DFT results

Ca2AuBi (Fm-3m)
functional: DFT-r2SCAN
calculated E_gap: 0.22 eV

Mg3Hg2Te5 (R3m)
functional: HSEsol
calculated E_gap: 1.18 eV

CsScCdI6 (P312)
functional: GW (G₀W₀@r²SCAN)
calculated E_gap: 4.38 eV

hexagonal zinc selenide, +1% (11-20) biaxial strain
functional: mBJ
calculated E_gap: 2.74 eV
measured: unstrained ZnSe (wurtzite, P63mc): band gap 2.8 eV (300 K, direct)